r2SCAN with semicore states predicts that an In atom (bonded to 5 O at 2.08 to 2.24 Å) in InGaZnO4 quenched into the amorphous state at 3 K ps⁻¹ (defect-free, quenched sample 1) (remark: such values missed their lab check, which had only other elements; a learned potential made the glass) has a QCC C_Q for In-115 of 446 MHz.
r²SCAN predicts that an In atom (bonded to 5 O; 3.84 Å from the defect) at an O vacancy holding one H (charge +1; as H on metal; the missing O was bonded to 3 In and 1 Zn; nearest metals In at 1.9 Å, Zn at 2.0 Å, In at 2.5 Å, In at 3.1 Å and Zn at 3.5 Å) in amorphous mixed oxide of indium, gallium and zinc in the atomic proportions 4:2:3 (remark: such values missed their lab check, which had only other elements; a learned potential made the glass) has a QCC C_Q for In-115 of 267 MHz and an EFG tensor asymmetry of 0.66.
r²SCAN predicts that an In atom (bonded to 5 O at 2.10 to 2.20 Å) in amorphous In2O3 (defect-free, quenched sample 2) (remark: such values missed their lab check, which had only other elements; a learned potential made the glass; the sign means little, as η is near 1) has a QCC C_Q for In-115 of 195 MHz and an EFG tensor asymmetry of 0.91.
r²SCAN gives an In atom (neighbours O at 2.05, 2.15, 2.20 and 2.20 Å; H at 1.80 Å; nearest metal In at 3.28 Å; 1.8 Å from the defect) at interstitial H (charge -1; as H on metal; nearest metals In at 1.8 Å, Ga at 2.4 Å, In at 2.6 Å, In at 3.2 Å and Zn at 3.4 Å) in amorphous mixed oxide of indium, gallium and zinc in the atomic proportions 2:1:1 (remark: such values missed their lab check, which had only other elements; a learned potential made the glass; usually not the lowest form at this charge; includes a lasting rearrangement of the glass) a QCC C_Q for In-115 of -233 MHz and an EFG tensor asymmetry of 0.28.
r²SCAN gives an In atom (bonded to 6 O at 2.08 to 2.48 Å) in amorphous mixed oxide of indium, gallium and zinc in the atomic proportions 3:1:2 (defect-free, quenched sample 2) (remark: such values missed their lab check, which had only other elements; a learned potential made the glass) a QCC C_Q for In-115 of -182 MHz and an EFG tensor asymmetry of 0.84.